cubic spinel germanium nitride; PBE+D3(BJ); atomic volume 10.2 Å3/atom